Computed values

Au9 Ca3 Sn2 (space group C2/m, no. 12), neutral Au vacancy (VAu) (next to 4 Au and 4 Sn), 28-atom cell, from the pure elements; PBEsol; ΔEf 0.75 eV
Sc3InAl2N6 (space group P2/m), neutral Al vacancy, 24-atom cell, from the pure elements; r2SCAN (remark: doubtful: the cell, or its vacuum, may be too small for this result); ΔEf 5.94 eV
NaN3 (space group R-3m), neutral O interstitial, 32-atom cell, N-rich; r2SCAN; ΔEf 0.13 eV
Nb1 O9 Sr3 Ti2 (space group P-3m1, no. 164), neutral Ti on the Sr site (TiSr) (site 2 of 2), 30-atom cell, from the pure elements; GAM; ΔEf 3.82 eV
As3 Bi4 (space group R-3m, no. 166), neutral C at an interstitial site (C(i)), 28-atom cell, Bi-rich; r2SCAN; ΔEf 2.55 eV
Au3 Cu2 In3 Pd1 (space group P-62m, no. 189), neutral Cu vacancy (VCu), 27-atom cell, from the pure elements; PBEsol; ΔEf -0.05 eV
Ag7 In3 (space group P-1, no. 2), neutral Ag vacancy (VAg) (site 1 of 4), 30-atom cell, In-rich; r2SCAN; ΔEf 0.38 eV
Au1 Cu4 La1 (space group F-43m, no. 216), neutral Au on the Cu site (AuCu), 24-atom cell, from the pure elements; mBEEF (remark: doubtful: it includes the strain energy of another functional's geometry); ΔEf -0.66 eV
La5B2N4O2 (space group P-1), neutral B vacancy, 26-atom cell, from the pure elements; MACE-MPA-0 (machine-learned potential); ΔEf 2.81 eV
Cd5 Hg1 S4 Se2 (space group P3m1, no. 156), neutral S vacancy (VS) (site 4 of 4), 36-atom cell, from the pure elements; PET-OMat-S (machine-learned potential); ΔEf 2.67 eV
C2 Ga1 V3 (space group P63/mmc, no. 194), neutral vanadium vacancy (Vac(V)) (6-fold site), 48-atom cell, from the pure elements; PET-MAD-S 1.6 (machine-learned potential); ΔEf 4.65 eV
Pt2AgGa2 (space group P4/mbm), neutral Pt vacancy, 30-atom cell, from the pure elements; r2SCAN; ΔEf 1.61 eV
Pd9 Ti2 V1 (space group P4/mmm, no. 123), neutral Pd on the vanadium site (Pd(V)), 48-atom cell, from the pure elements; PBEsol; ΔEf 0.14 eV
Al1 Ga3 In4 Se8 (space group P-42m, no. 111), neutral Se vacancy (VSe) (next to 1 Al and 1 Ga), 32-atom cell, from the pure elements; PET-MAD-S 1.6 (machine-learned potential); ΔEf 2.43 eV
Ag1 Al1 Y1 (space group P31m, no. 157), neutral Y vacancy (VY), 54-atom cell, from the pure elements; r²SCAN+D3(BJ)-ATM; ΔEf 3.06 eV
Cr1 Cs2 F6 Na1 (space group Fm-3m, no. 225), neutral Cs vacancy (VCs), 40-atom cell, from the pure elements; LDA (remark: doubtful: it includes the strain energy of another functional's geometry); ΔEf 4.30 eV